Calculated properties

bare (10-10) face of GaN, surface Ga atom (bonded to 3 N, and to C of the adsorbate; 0.1 Å above the adsorbate-free surface's top heavy atom) beside intact adsorbed AlEt3, adsorption density 1.01 nm⁻²
functional: r2SCAN+rVV10
remark: at best metastable, as a reacted form is lower
minimum Ga–N bond length: 1.87 angstrom
length of the longest gallium–nitrogen bond: 1.97 angstrom
Ga(surface)-C(adsorbate) bond distance: 2.18 angstrom